First-principles data

According to HISS, V3B2 in P4/mbm has a density of states within about 0.4 eV of the Fermi level of 0.227 states/eV per atom.